## SnGaHf4N2(11-20) surface (No. 187), 4.8-Å-thick slab
GGA-PBEsol results
D(E) averaged from about 0.2 eV below to about 0.2 eV above E_F: 0.619 states/eV per atom

## CoMoTiHf (No. 216)
r²SCAN results
D(E) averaged from about 0.2 eV below to about 0.2 eV above E_F: 0.812 states/eV per atom
average v_F: 3.387 10⁵ m/s

## InRh2Ba(10-10) surface (No. 166), 5.3-Å-thick slab
r²SCAN+SOC results
D(E) averaged from about 0.2 eV below to about 0.2 eV above E_F: 0.689 states/eV per atom

## V5W4Ru, (101) film, about 9 Å thick ({510} on the underlying cubic axes)
r²SCAN results
D(E) averaged from about 0.2 eV below to about 0.2 eV above E_F: 0.875 states/eV per atom

## TiCuGeSi (P4/nmm)
LDA results
D(E) averaged from about 0.2 eV below to about 0.2 eV above E_F: 0.513 states/eV per atom

## AuPd2Hf2, film, in (001) orientation,, approximately 10 Å thick, indexed in the ordered unit cell, with Ni on the outermost Au sites
HSE06 results
D(E) averaged from about 0.2 eV below to about 0.2 eV above E_F: 0.428 states/eV per atom

## Al3CuY2(11-20) surface (No. 156), 6.6-Å-thick slab
r²SCAN results
D(E) averaged from about 0.2 eV below to about 0.2 eV above E_F: 0.689 states/eV per atom

## In2GeSTe2 (No. 156)
HSE06 results
D(E) averaged from about 0.2 eV below to about 0.2 eV above E_F: 0.385 states/eV per atom